1. monoclinic HfO₂ (P2₁/c, monoclinic), (V_O–Nb_Hf) defect complex, charge +2, spin 1/2, on the O site with 3 Hf at a mean 2.08 Å, about C1 symmetry, nucleus: Hf with 7 O at 2.04 to 2.30 Å, 3.48 Å from the atom with the most spin: HSE06 hybrid DFT (remark: hardly checked against measurements for such a metal; the isotropic part lacks core polarization) isotropic component of the ¹⁷⁷Hf hyperfine tensor 19.9 MHz, ¹⁷⁷Hf anisotropic hyperfine parameter b (A∥ = a + 2b) 0.85 MHz